Computed values

[DFT (r2SCAN)] O vacancy near the amorphous Al₂O₃/β-Ga₂O₃(2̄01) interface, 1.1 Å into the β-Ga2O3 from interface 1, at a site bonded to 3 Ga (remark: one site in one model; a metastable level in HSE06; not converged with the cell's size; the same calculation in HSE06 missed its lab check): (+2/+1) trap energy level above the β-Ga₂O₃ valence band (ET − EV) = 1.73 eV